Within DFT (PBE), CsCl-type AlSc is found to have a lattice constant a of 3.380 Å, a density of 3.094 g/cm³, a mean distance to the nearest neighbour of 2.927 Å and a mean distance from Al to its 8 nearest neighbours of 2.927 Å. Experiment gives it a = 3.45 Å (CsCl type, 298 K).
Within DFT (PBEsol), Mg substituting for Al in LiAlS2 [R3m] (1 in 7) is found to have a lattice constant a of 3.743 Å, a lattice constant c of 19.49 Å, a mean distance from the doped site to its 4 nearest neighbours of 2.475 Å and a change in volume per atom of 1.228 %.
AlGaO3 [R32] was studied in r2SCAN meta-GGA, where its lattice constant a equals 4.882 Å and its lattice constant c equals 13.22 Å.
A Ca atom occupying a Na lattice site (CaNa) in sodium ferrite [C2/m] (1 in 8) was studied in DFT (PBE), where its lattice constant a equals 5.390 Å, its lattice constant b equals 3.035 Å, its lattice constant c equals 5.657 Å, its mean distance from the doped site to its 6 nearest neighbours equals 2.336 Å and its change in volume per atom equals 0.915 %.